DFT results

At the ωB97M-V/SMD//B3LYP-D4 level, the first transition state in the aqueous cleavage of the Si-As bond of SiH2(OH)-AsH2 (a cluster model of arsenic-doped silicon) by water (helped by NH3) (3 further explicit waters, etchant at 1 mol/L, associative path; at this point: Si-O forms and H transfer) shows a Wiberg bond index of the Si–As bond to the leaving group of 0.94, an IAO net charge q(Si) of the central atom of 0.96 e, an IAO partial charge of the leaving arsenic atom of -0.14 e and a Wiberg bond order of the Si–O bond being formed of 0.38.